{"formula": "CdHg3H4Br4", "sg": "P1", "xc": "DFT-r2SCAN", "remark": "doubtful: the cell and its end members may not have kept one structure", "mixing enthalpy with respect to P1 HgHBr and P1 CdHBr [meV per atom]": -21.31}